DFT results

We ran DFT-PBEsol on BaCaHf2O6 in #123 (remark: doubtful) and found that its average volume per atom is 13.9 Å^3/atom.
When rhombohedral ZrYS<sub>2</sub> in R-3m is calculated with WC, the calculated bandgap is 0.00 eV.